Compound  Space group  Case  Functional  Remark  Result  experimental value
Mo3Rh2Co  #187  at 4 GPa  PET-OMat-S (machine-learned potential)  -  lowest Γ-point phonon frequency excluding acoustic modes (imaginary reported as negative) 70.65 1/cm  -
RhSbSe  #198  at 10 GPa  PET-OMat-S (machine-learned potential)  -  lowest Γ-point phonon frequency excluding acoustic modes (imaginary reported as negative) 102.6 1/cm  -
W3Rh5  Amm2  at 3 GPa  DFT (PBEsol)  -  lowest Γ-point phonon frequency excluding acoustic modes (imaginary reported as negative) 103.2 1/cm  -
TaNbF8  Cmmm  -  rSCAN  doubtful: it includes the strain energy of another functional's geometry  mixing energy relative to NbF4 and TaF4 in the I4/mmm structure -20.81 meV per atom  -
Rb2VF4  #139  -1% biaxial strain in the (001) plane  hybrid DFT (HSE06)  -  magnetic moment 0.00 μB per atom  -
Cu2In2STeSe2  #5  -  DFT (r2SCAN)  -  mean nearest-neighbour (NN) distance of selenium for a coordination number of 4 2.538 angstrom; mean nearest-neighbour (NN) distance of tellurium for a coordination number of 4 2.685 angstrom  -
BeZnGe2As4  #82  +6.75% shear strain between [100] and [001]  hybrid DFT (HSE06)  -  mean nearest-neighbor separation 2.325 angstrom; shortest As–neighbor distance in the first coordination shell 2.239 angstrom; first-shell As bond distance (max.) 2.477 angstrom  -
Co2CuAl  #139  -  EAM (force field)  -  bulk elastic modulus 93 GPa  -
Rh4Sn3Pb5  #215  -  DFT (r2SCAN)  -  lowest Γ-point phonon frequency excluding acoustic modes (imaginary reported as negative) 46.18 1/cm  -
KRb2VO4  #121  at 2.5 GPa  DFT (PBEsol)  -  lowest Γ-point phonon frequency excluding acoustic modes (imaginary reported as negative) 27.68 1/cm; mean high-frequency relative permittivity 2.901; directionally averaged long-wavelength refractive index 1.703; n_e − n_o -0.020  -
Ga3NAs2  #156  +2.4% biaxial strain in the (10-10) plane  HSEsol  -  lowest Γ-point phonon frequency excluding acoustic modes (imaginary reported as negative) 60.08 1/cm  -
La2Cu  #140  -  DFT (r2SCAN)  -  density 6.563 g/cc; mean nearest-neighbor separation 3.136 angstrom; unit cell dimension a 7.237 angstrom; c-axis length 6.597 angstrom; mean distance d_avg of the 10 nearest atoms from the Cu site 3.168 angstrom  -
Ga2AlAs3  #36  -  DFT (r2SCAN)  -  harmonic average of the effective mass of holes over crystal directions 0.214 m_e  -
LiYTe2  #166  -  WC  -  calculated band-gap energy 0.71 eV  -
Ba3CaAu  #221  -  MACE-MPA-0 (machine-learned potential)  -  formation energy from the elements -0.26 eV per atom  -
Hf3IrAl3Si2  #189  -  DFT (PBEsol)  -  cell volume per atom 16.3 A^3/atom  -
MgLu2GeO6  R3  +2.4% biaxial strain in the (0001) plane  SevenNet-0 (machine-learned potential)  -  cell volume per atom 11.8 A^3/atom  -
Zr4C3N  #123  -  DFT (r2SCAN)  -  density 6.715 g/cc; mean nearest-neighbor separation 2.323 angstrom; unit cell dimension a 3.309 angstrom; c-axis length 9.374 angstrom; mean distance d_avg of the 6 nearest atoms from the Zr site 2.341 angstrom  -
TeSe3O  P1  -  AM05  -  mean high-frequency relative permittivity 6.848; directionally averaged long-wavelength refractive index 2.617  -
MnFe2Al3  P4/mmm  -  rev-vdW-DF2  without LO-TO splitting  highest-frequency Γ mode without LO–TO splitting 346 1/cm  -
CsNa2RhCl6  #148  -  DFT (r2SCAN)  -  lowest Γ-point phonon frequency excluding acoustic modes (imaginary reported as negative) 37.82 1/cm; mean high-frequency relative permittivity 2.616; directionally averaged long-wavelength refractive index 1.617; n_e − n_o -0.083  -
rhodium trifluoride  #167  -  DFT (LDA)  doubtful: it includes the strain energy of another functional's geometry  formation energy from the elements -1.70 eV per atom  formation enthalpy -143.6 kcal/mol, or -1.557 eV/atom (298 K)
Ag2CdVTe4  #121  -1% uniaxial strain along [001]  DFT (PBEsol)  -  DOS within ~0.2 eV of E_F 0.376 states/eV per atom; spin polarisation near the Fermi level 98.85 %; largest atomic spin magnetic moment 1.203 μB; energy difference ΔE with respect to the unstrained lattice 0.119 meV per atom; uniaxial stress (+ tensile, − compressive) -0.173 GPa  -
GaIn2As2Sb  #119  -  DFT (PBEsol)  -  density 5.583 g/cc; mean nearest-neighbor separation 2.602 angstrom; unit cell dimension a 4.310 angstrom; c-axis length 18.28 angstrom; mean distance d_avg of the 4 nearest atoms from the In site 2.705 angstrom  -
ZrPtGa  #194  -0.75% uniaxial strain along [11-20]  hybrid DFT (HSE06)  -  calculated band-gap energy 0.00 eV  -
TaMoVCrC2  #99  -1% uniaxial strain along [110]  MS2  -  DOS within ~0.2 eV of E_F 0.507 states/eV per atom  -
TiTa2V3N6  #156  -  DFT (r2SCAN)  -  phonon-limited basal-plane resistivity at 300 K 33.23 μΩ cm; e-ph resistivity at 300 K (I ∥ c) 276.5 μΩ cm; electron-phonon coupling strength λ 0.383; 300 K electron mean free path 12.60 nm  -
In3AlAs4  #160  -  DFT (r2SCAN)  -  formation energy from the elements -0.43 eV per atom  -
TiIrSi2  #31  -  DFT (r2SCAN)  -  formation energy from the elements -0.61 eV per atom  -
Hf2ZrTiS4Se4  #12  -  HSE06+D3(BJ)  -  harmonic average of the effective mass of holes over crystal directions 0.414 m_e  -
cesium hexafluoroaurate  #166  +0.5% biaxial strain in the (0001) plane  DFT (r2SCAN)  -  calculated min. direct gap 2.919 eV  -
Al2SSe2  #12  -  DFT (PBEsol)  -  Debye temperature (elastic) 379.0 K  -